* rhombohedral In₃Ga₂AsSb₄ (R3m, #160), Pb at the In position (site 1 of 3), doped with 11.1% lead: PBEsol mean density of states in a window of roughly ±0.4 eV centred on E_F 0.138 states/eV per atom
* tetragonal vanadium(II) fluoride (P4₂/mnm, #136), (001) face, 8.1 Å thick film: PW91 maximum local spin moment 2.653 μ_B
* trigonal magnesium silicon arsenide (P3m1, #156): PBEsol lattice parameter a 4.020 angstrom, c 6.835 angstrom, crystal density 3.510 g/cm³, mean distance to the closest neighbouring atom 2.381 angstrom, minimum nearest-neighbour distance 2.258 angstrom
* LuBa2Cu3O6 (P4/mmm), (101) surface, 10.9 Å film: r2SCAN surface energy 1.0 J/m²
* 3C-SiC (F-43m), Ga substituting for Si, 1 in 16: LDA (remark: doubtful: it includes the strain energy of another functional's geometry) substitution energy 2.7 eV
* Si7Ge (R3): PBE enthalpy of mixing ΔH_mix with respect to pure R3̄ germanium and R3̄ silicon 9.858 meV/atom
* trigonal SrAl₂Si₂ (P3̄m1, #164): PBE mean density of states in a window of roughly ±0.2 eV centred on E_F 0.136 states/eV per atom
* ZrSn₂S₆, ultrathin sheet: PBE0@PBE calculated maximum gap around the Fermi energy 2.697 eV, calculated gap between the highest occupied and lowest unoccupied levels 2.697 eV
* rhombohedral Y₂ScInN₄ (R3̄m, #166), (112̄0) face, 5.0 Å thick film: LDA electron affinity (EA) 3.3 eV
* monoclinic PdTiMoS₆ (Cm, #8), Se at the S position (site 1 of 6), 1 out of 30: optB88-vdW mean density of states in a window of roughly ±0.4 eV centred on E_F 0.248 states/eV per atom
* monoclinic HfSn₂SSe₅ (Cm, #8), ultrathin sheet, 2-layer slab: LDA (remark: doubtful) electron affinity (EA) 6.0 eV
* rhombohedral Cu₃TaSe₃S (R3m, #160): PBE crystal density 5.775 g/cm³, mean distance to the closest neighbouring atom 2.381 angstrom, lattice parameter a 7.974 angstrom, c 10.03 angstrom, average distance from S to its 4 nearest neighbors 2.339 angstrom, average distance from Se to its 4 nearest neighbors 2.481 angstrom